Calculations on a parallel bilayer of WS2 on MoS2 in AbA CaC stacking (sites lettered from the bottom, anions in capitals, strained to a common lattice, doped by two symmetric gates, carriers at 300 K, atoms held fixed, steps are vacuum above minus below, each extrapolated to the plane midway between the outermost atoms) with rev-vdW-DF2 with spin-orbit coupling (remark: the same calculation in r2SCAN+rVV10 missed its lab check) yield a potential step ΔV at 3×10¹³ cm⁻² electron doping of 154.3 mV.
Calculations on *CH2CN → *CHCN + *H on RuAl(100) (Al-terminated) with harmonic transition-state theory on RPBE//rev-vdW-DF2 yield a decadic logarithm of the forward rate coefficient in s⁻¹ at 200 °C of 1.8, a decadic logarithm of the forward rate coefficient in s⁻¹ at 300 °C of 4.0, a decadic logarithm of the forward rate coefficient in s⁻¹ at 400 °C of 5.5 and a log10 of the backward rate constant in site⁻¹ s⁻¹ at 300 °C and unit coverages of 3.4.
With r2SCAN+rVV10 on rescaled rev-vdW-DF2 geometries, we obtain for W in place of one Ru atom 2.3 Å below the stepped Ru(10-15) surface (remark: the same calculation in rev-vdW-DF2 missed its lab check on pure metals) an E_f(W_Ru) with respect to solid W and Ru of -0.59 eV and an energy of the impurity at this site relative to the same kind of site 3.9 Å deep (negative means more stable here) of -0.28 eV.
Calculations on the Ge_C defect in 4H-silicon carbide (P63mc) (4H polytype, hexagonal (h) C site, charge +1, 1 unpaired electron, no free-carrier scattering, averaged over directions) with HSE06 (partly with r2SCAN force constants) + T-matrix and Boltzmann transport (remark: the same calculation in r2SCAN missed its lab check on dopants that give free carriers; the defect's scattering is probably a little low; leaves out scattering by the defect's spin or reorientation; rough, as it's largely extrapolated to long waves; rough, as its electronic state depends on the k-points; the force constants are rough) yield a κL at 300 K with 1 × 10²¹ defects/cm³ of 50.2 W/mK.
With r2SCAN+rVV10, we obtain for Ce-substituted HfO2 (monoclinic, P21/c) with a Ce cation fraction of 12.5% (clamped to the polar phase's (001) plane at 0% biaxial strain, in its own lowest orientation, one quasi-random Hf28Ce4O64 cell) (remark: not checked against measurements) an εr^S (static, mean) of 19.1, a static permittivity normal to the film at fixed strain, with its long axis along the film's normal and its twofold axis in the film's plane of 16.6, a ⟨ε∞⟩ of 4.87, an ε_min^S (static, smallest principal value) of 16.2, an ε2^S (static, ε1^S ≤ ε2^S ≤ ε3^S, principal values) of 20.2 and a highest principal static relative permittivity at constant strain of 21.0.
Calculations on the reaction Ta(NH2)(HF)F3* → Ta(NH2)F3* + HF* on N-terminated ε-TaN(10-11) with harmonic transition-state theory on r2SCAN+rVV10//rev-vdW-DF2 (remark: the same calculation in rev-vdW-DF2 missed its lab check on barriers; freeing the products takes more than this barrier; a reactant or product has no intact minimum) yield a decadic logarithm of the forward rate coefficient in s⁻¹ at 200 °C of 10.8, a decadic logarithm of the forward rate coefficient in s⁻¹ at 300 °C of 11.1 and a decadic logarithm of the forward rate coefficient in s⁻¹ at 400 °C of 11.4.
Calculations on CNH surface species on a Mo5Si3(110) slab with silicon termination with rev-vdW-DF2 yield a q_ads (Bader) of -0.66 e, a work function change upon adsorption at one adsorbate per 1.01 nm² of -0.37 eV and a largest harmonic frequency of the adsorbed species of 3396 cm^-1.
Calculations on the reaction Mo(N(CH3)2)4* → Mo(CH3NCH2)(N(CH3)2)3* + H* on Mo(110) precovered with 11.4 Si per nm² (1.75 nm² cell) with optB88-vdW//rev-vdW-DF2 (remark: the same calculation in rev-vdW-DF2 missed its lab check on clean surfaces' barriers; it binds differently on the clean surface) yield a coverage-induced shift of the transition-state energy from its clean-surface value, both relative to the gas phase of 2.44 eV.
Calculations on the Ru(CO)3⁻ + C2H4⁺ ion-pair channel of gas-phase Ru(C2H4)(CO)3 under electron impact with r2SCAN-D4//ωB97X-D3(BJ) (remark: not checked against measurements) yield a thermochemical threshold at 0 K of 9.77 eV.
Calculations on polar orthorhombic (Pca21) HfO2 (clamped to the polar phase's (001) plane at +1% biaxial strain, in its own lowest orientation) with r²SCAN (remark: not checked against measurements) yield a theoretical energy band gap of 4.97 eV.
With one-shot HSE06 on r2SCAN+rVV10 orbitals and geometries, we obtain for an isolated TiO2(100) slab of 8 cation layers cleaved from bulk anatase (I41/amd) (2×1 cell, with 2 NH3 taken up on each face per 72 Å² cell) (remark: not checked against measurements) a surface energy (mean of both faces, relative to the crystal and free NH3 at 0 K) of 0.39 J m⁻² and a reaction energy per NH3 taken up by the bare film (negative if exothermic) of -0.675 eV.
Calculations on one adsorbed Cu atom on an Mg(0001) substrate with transition-state theory on RPBE with r2SCAN+rVV10's prefactor (remark: the same calculation in r2SCAN+rVV10 missed its lab check on barriers; only a scale, as the barrier is under 3 kT) yield a single-path hopping rate in the most favorable direction at 25 °C of 7e+11 s⁻¹, a single-path hopping rate in the most favorable direction at 100 °C of 8.7e+11 s⁻¹, a single-path hopping rate in the most favorable direction at 250 °C of 1.1e+12 s⁻¹ and a single-path hopping rate in the most favorable direction at 400 °C of 1.3e+12 s⁻¹.
Calculations on an O atom (neighbours In at 2.08 Å (which has 5 O), In at 2.16 Å (6 O), In at 2.17 Å (6 O), In at 2.50 Å (6 O)) in amorphous In-Ga-Zn-O (In:Ga:Zn = 4:1:1) (defect-free, quenched sample 2, 1 eV broadening, energy scale calibrated to ZnO's measured peak) with r2SCAN with half a core hole (remark: such values missed their lab check; a learned potential made the glass) yield an O K-edge onset energy (σ = 0.25 Mb) of 531.18 eV, a centre of gravity of the oxygen K-edge X-ray absorption spectrum over 528–548 eV of 538.33 eV, a position of the 1st of 2 absorption peaks at the O K edge of 533.4 eV and an O K-edge photoabsorption peak location (no. 2 of 2) of 539.0 eV.
Calculations on the recoil ejection of O from the surface of initially bare TiN(100), then modified (N replaced by 2 O: 1.4 per nm²) (kick along the outward normal to the O atom, which has 1 O-Ti bond to the surface and is outermost, 0.71 nm² cell at 0 K, one trajectory after a recoil of 8.362 eV) with r2SCAN molecular dynamics yield a ΔPE at 5.7 fs of 2.59 eV, a ΔPE at 13.02 fs of 4.81 eV, a ΔPE at 20.68 fs of 5.84 eV, a ΔPE at 32.07 fs of 6.70 eV, a ΔPE at 46.01 fs of 7.16 eV and a ΔPE at 59.14 fs of 7.29 eV.
Calculations on Pbca Hf0.5Zr0.5O2 doped with 6.25% Si on the cation sublattice plus 3.12% uncompensated vacancies on the O sublattice (stress-free, one quasi-random Hf15Zr15Si2O62 cell) with HSE06 on r2SCAN+rVV10 geometries (remark: not checked against measurements; the polar phase is strongly distorted) yield a relative energy with respect to the ferroelectric Pca2_1 phase of 35.4 meV per formula unit.
With rev-vdW-DF2//r2SCAN+rVV10, we obtain for the reaction 1/2 H2(g) → H(surface) on initially bare Rh(111), after adsorbing 5.4 H per nm² (0.75 nm² cell) (remark: r2SCAN+rVV10 missed its lab check; its electronic state is in doubt; r2SCAN+rVV10's magnetism here may be an artefact) a mean differential reaction energy over the range from zero to this coverage of -0.52 eV and an interval-averaged reaction energy (coverage from 4.0/nm² to the current coverage) of -0.51 eV.
Calculations on the selenium–niobium neutral-atom pair in isolation (lowest electronic state found, the interaction energy over the bare nuclei's repulsion) with scalar-relativistic r2SCAN (remark: not checked against measurements) yield a screening function at an interatomic distance of 0.7 Å of 0.0230, a screening function at an interatomic distance of 0.8 Å of 0.0162, a screening function at an interatomic distance of 0.9 Å of 0.0116, a screening function at an interatomic distance of 1 Å of 0.00841, a screening function at an interatomic distance of 1.1 Å of 0.00605 and a screening function at an interatomic distance of 1.2 Å of 0.00432.
Calculations on the gas-phase dissociative ionization e⁻ + SiFClBrI → SiFClBr + I⁺ + 2 e⁻ with ωB97M-V//ωB97X-D3(BJ) (remark: not checked against measurements) yield a thermochemical threshold at 0 K of 13.46 eV.
With RPBE//r2SCAN+rVV10, we obtain for an inhibitor layer of C6H6 (bound by C6H6 → C6H5* + ½ H2) on clean W(110) surface (1.48 nm² cell) (remark: r2SCAN+rVV10 missed its lab check on layers' densities and losses) a saturation uptake per unit area, until sites run out or further molecules gain over 2.0 eV less than the first of 2.7 molecules per nm².
Calculations on the Ti_Si–H_i center in β-silicon nitride (charge 0, spin 1/2, about Cs symmetry, nucleus: N with 2 Si at 1.67 Å and 1 Ti at 1.91 Å, 1.91 Å from the atom with the most spin) with r2SCAN on HSE06 geometries (remark: in a test radical the isotropic part was over 25% off the all-electron value) yield a ¹⁴N isotropic hyperfine coupling constant of -3.26 MHz and an axial part b of the ¹⁴N hyperfine interaction (A∥ = a_iso + 2b) of 1.07 MHz.
Calculations on the reaction CH3* + H* → CH4(g) (recombinative desorption) at facing atoms of two dimer rows (Ge-CH3 and Ge-H) on otherwise hydrogen-terminated Si(001) 2x1 surface (2.36 nm² cell) with HSE06-D3(BJ)//r2SCAN+rVV10 (remark: r2SCAN+rVV10 missed its lab check on barriers; a state with two lone dangling bonds may have a lower, spin-polarized form) yield an E_act, measured from the start of the reaction coordinate of 2.43 eV and a reverse barrier from the adsorbed products of 1.15 eV.
Calculations on CH2C(CH)O on the (111) surface of iridium with rev-vdW-DF2 yield a q_ads (Bader) of -0.36 e, a work function change upon adsorption at one adsorbate per 1.03 nm² of 0.29 eV and a largest harmonic frequency of the adsorbed species of 3005 cm^-1.
With r2SCAN-D4//PBE0-D3(BJ), we obtain for the gas-phase reaction SiH2Me2 → SiH2Me + Me a bond dissociation enthalpy (BDE) at 298 K of 347.4 kJ mol⁻¹.
Calculations on Mo(CH3C(CH2)(CH3)N)((CH3)3CN) adsorbed on Si-terminated hexagonal MoSi2(10-11) with rev-vdW-DF2 yield a maximum Mo-N bond length within the adsorbate of 2.13 Å and a maximum C-N bond length within the adsorbate of 1.53 Å.